AlMo₃ (Pm3̄n), vacancies created by randomly removing Al atoms, concentration 25% on the aluminum sublattice, 6.2 per 100 sites overall by GGA-PBEsol -> typical nearest-neighbour Al–Al separation 4.17 angstrom, typical d_NN(Al→Mo) 2.71 angstrom, typical nearest-neighbour Mo–Mo separation 2.42 angstrom